With PBEsol, we obtain for tetragonal ZrNbCN (P4/mmm, #123) (under biaxial strain of +1% in the (001) plane) a theoretical band gap of 0.00 eV.
Calculations on tetragonal MgCu2 (I4/mmm, #139) (under uniaxial strain of -1.5% in the [100] direction) with PBE (remark: doubtful) yield a lattice constant c of 8.778 Å and a longest distance from Cu to its first shell of neighbours of 3.210 Å.
Calculations on α-NaS (P-62m) (+2% uniaxial strain along [11-20]) with PBE yield a theoretical smallest direct gap of 1.739 eV.
Calculations on rhombohedral MgF2 (R-3m, #166) with PBE+D3(BJ) yield a shear modulus (Hill average) of 33.05 GPa, a Young's modulus (Hill average) of 80.61 GPa, an elastic constant C11 of 169.2 GPa, an elastic constant C12 of 41.55 GPa and an elastic constant C13 of 29.45 GPa. As measured, MgF2 (P42/mnm) has a shear modulus of 53.9 GPa. As measured, MgF2 (tetragonal, P42/mnm) has a Young's modulus of 117 GPa (ceramic).
Calculations on rhombohedral K3NaCrCl6 (R-3m, #166) (at 2 gigapascals) with r²SCAN yield a volume of 26.1 Å³/atom.
Calculations on orthorhombic CoNi3Si8 (Pmmm, #47) with PET-OMat-S (machine-learned potential) yield a volume of 13.1 Å³/atom.
Calculations on monoclinic ordered In0.5Al1.5S3 (Cm, #8) with LDA yield a mean electron mass of 0.56 m_e.
With PBEsol, we obtain for tetragonal Co3Pt2Ni3 (P-4m2, #115) (+2% biaxial strain parallel to (001), zero out-of-plane strain) a net moment of 1.03 μB/atom.
With r²SCAN, we obtain for tetragonal Fe2CoPd (P4/mmm, #123) (shear strain of +3% between the [100] and [001] directions) a density of states within about 0.2 eV of the Fermi level of 0.778 states/eV per atom, a mean Fermi velocity of 3.574 10⁵ m/s, a spin polarisation near the Fermi level of -67.97 %, a largest spin moment on one atom of 3.162 μB, an energy relative to the unstrained cell of 3.566 meV/atom and a shear stress of 3.000 GPa.
Calculations on orthorhombic ordered Cd0.75Zn0.25Te0.5Se0.5 (Cmm2, #35) (under uniaxial strain of +0.75% in the [010] direction) with LDA yield a hole mass (harmonic mean over directions) of 0.125 m_e, an energy relative to the unstrained cell of 0.227 meV/atom and a uniaxial stress, positive in tension of 0.386 GPa.
With PBE, we obtain for trigonal TaNbN (P3m1, #156) (under uniaxial strain of -0.5% in the [0001] direction) a density of states within about 0.2 eV of the Fermi level of 0.394 states/eV per atom, a mean Fermi velocity of 6.272 10⁵ m/s, an energy relative to the unstrained cell of 0.346 meV/atom and a uniaxial stress, positive in tension of -1.459 GPa.
Calculations on cubic NaIn (Pm-3m, #221) with PBE yield a theoretical band gap of 0.00 eV.